Calculated properties

| Formula | Case | Method | Remark | E_ads (negative for stable adsorption) [eV] |
|---|---|---|---|---|
| SiF2 adsorbed on Cl-terminated Si(100)-(2×1) with one Cl per dimer atom | molecularly adsorbed at 0.85 per nm² | rev-vdW-DF2//r2SCAN+rVV10 | not checked against measurements; at best metastable, as a reacted form is lower in r2SCAN+rVV10 | -0.16 |
| EtOH adsorbed on bare β-Si3N4(0001) | molecularly adsorbed at 0.67 per nm² | ωB97M-V//r2SCAN+rVV10 | not checked against measurements; the surface is metastable, as it has a lower form; at best metastable, as a reacted form is lower in r2SCAN+rVV10 | -0.52 |